Computed values

Crystal & Symmetry & System & Theory & Work function [eV] \\
\hline
monoclinic yttrium thorium silicide (YThSi$_2$) & P2$_1$/m, no. 11 & (210) surface plane & DFT (r2SCAN) & 3.39 \\